DFT results

At the hybrid DFT (HSE06) level, neutral fluorine at an interstitial site in pyrolusite (MnO₂) (24-atom supercell) shows a net spin magnetic moment per cell of 1 Bohr magnetons and a largest atomic spin magnetic moment of 2.581 Bohr magnetons.
At the DFT (PBEsol) level, arsenic incorporated on the sulfur sublattice in orthorhombic Cd₃SeS₂ (Imm2, orthorhombic) (site fraction 1/10) (remark: doubtful: it relaxed to a cell whose proportions differ from the given one's by over 8%) shows a net spin magnetic moment per cell of 0.291 Bohr magnetons and a largest atomic spin magnetic moment of 0.055 Bohr magnetons.
At the LDA+U level, vanadium incorporated on the silicon sublattice (site 2 of 2) in monoclinic ordered Hf₀.₅Zr₀.₅SiO₄ (Cm, monoclinic) (doped with 25% vanadium) shows a net spin magnetic moment per cell of 1 Bohr magnetons and a largest atomic spin magnetic moment of 0.974 Bohr magnetons.
At the DFT (PBE) level, antimony incorporated on the tellurium sublattice in wurtzite MgTe (site fraction 1/18) shows a net spin magnetic moment per cell of 1 Bohr magnetons and a largest atomic spin magnetic moment of 0.483 Bohr magnetons.
According to DFT (PBE), iodine incorporated on the sulfur sublattice (site 1 of 2) in trigonal Cd₃SSeTe (P3m1, trigonal) (doped with 25% iodine) (remark: doubtful) has a net spin magnetic moment per cell of 0.200 Bohr magnetons and a largest atomic spin magnetic moment of 0.050 Bohr magnetons.
According to WC, a neutral silicon vacancy in sinoite (Si₂N₂O) (30-atom supercell) has a net spin magnetic moment per cell of 4 Bohr magnetons and a largest atomic spin magnetic moment of 0.757 Bohr magnetons.
At the PBE+D3(BJ) level, phosphorus incorporated on the selenium sublattice in trigonal ordered AlSe₀.₂₅S₀.₇₅ (P3m1, trigonal) (site fraction 1/4) (remark: doubtful) shows a net spin magnetic moment per cell of 0.939 Bohr magnetons.
According to DFT (r2SCAN), a neutral tungsten self-interstitial in hexagonal ordered W₀.₂₅Mo₀.₇₅S₂ (P-6m2, hexagonal) (48-atom supercell) (remark: doubtful: the moment doesn't fit the electron count, so bands are partly filled on this k-mesh) has a net spin magnetic moment per cell of 1.5 Bohr magnetons and a largest atomic spin magnetic moment of 1.173 Bohr magnetons.